Crystal & Symmetry & Theory & Result & experimental value \\
\hline
Hf2ZrTiSe8 & P-3m1 & r²SCAN+D3(BJ) & lattice constant a 3.711 Å; lattice constant c 24.55 Å & - \\
cubic strontium titanium trioxide & Pm-3m, cubic & r2SCAN & lattice constant a 3.907 Å; density 5.109 g/cm³; mean distance to the nearest neighbour 2.115 Å; mean distance from Sr to its 12 nearest neighbours 2.763 Å & a = 3.9 Å (cubic perovskite, ceramic, 298 K, powder XRD), density = 5.12 g/cm³ (tausonite, cubic perovskite) \\